- SnInBiTe4, sheet, +1% uniaxial strain along a shortest lattice vector: HSEsol (remark: doubtful) ionization energy 5.03 eV